Simulation summary

Q: What does r²SCAN give for CaNiAl6 (P4/mmm)?
A: The quadrupole coupling size (Ni) is 1.25 MHz and the highest NQR line (Ni) is 0.627 MHz.